DFT results

CdPdAl2 (Fm-3m); DFT-PBE; lowest optical phonon frequency at Γ (imaginary shown as negative) 40.80 cm^-1
indium aluminum gallium oxide (InAl2GaO6) (R3), (0001) biaxial strain, ε = +2%; DFT-PBE; lowest optical phonon frequency at Γ (imaginary shown as negative) 147.9 cm^-1; ε_∞ (isotropic average) 4.135; directionally averaged long-wavelength refractive index 2.034; signed birefringence (n_ε − n_ω) -0.063
tin selenide (SnSe), ultrathin sheet, ε_biax = -1% in plane; DFT-PBEsol; lowest optical phonon frequency at Γ (imaginary shown as negative) 39.21 cm^-1
Cd2MgS3 (I-4m2); DFT-PBEsol; lowest optical phonon frequency at Γ (imaginary shown as negative) 50.95 cm^-1; ε_∞ (isotropic average) 5.435